compound; space group; case; functional; remark; isotropic ²⁷Al hyperfine coupling a [MHz]; axial ²⁷Al hyperfine coupling b (A∥ = a + 2b) [MHz]
wurtzite AlN; P63mc; Be on Al's site next to Sc on Al's site, charge +1, spin 1, about C1 symmetry, nucleus: Al with 4 N at 1.87 to 1.89 Å, 1.89 Å from the atom with the most spin; hybrid DFT (HSE06); the isotropic part lacks core polarization; -13.7; 0.53
sapphire (Al2O3); -; complex formed by Hf at the Al position and the Al vacancy, charge -1, spin 1/2, about C1 symmetry, nucleus: Al with 6 O at 1.84 to 1.99 Å, 1.99 Å from the atom with the most spin; hybrid DFT (HSE06); the isotropic part lacks core polarization; -12.0; 0.98